First-principles data

rock-salt MgO with 8 Sr for Mg in 16 formula units, one quasi-random cell, stress-free, space group P1, pseudocubic axes a ≤ b ≤ c
functional: PBEsol on r2SCAN+rVV10 geometries
remark: not checked against measurements
mean Born effective charge of Sr along a: 2.41 e
mean Born effective charge of Sr along b: 2.41 e
mean Born effective charge of Sr along c: 2.39 e
mean Born effective charge of Mg along a: 1.97 e
mean Born effective charge of Mg along b: 1.97 e
mean Born effective charge of Mg along c: 1.92 e

HF adsorbed on α-cristobalite SiO2(101) with 4.9 NH2 per nm², coverage 0.61 per nm², intact
functional: r2SCAN+rVV10
remark: not checked against measurements; the surface is metastable, as it has a lower form
adsorption energy (negative if bound): -0.74 eV